DFT results

| crystal | symmetry | method | volume [Å^3/atom] |
|---|---|---|---|
| MgCdHF3 | Cmcm, no. 63 | PET-OMat-S (machine-learned potential) | 13.1 |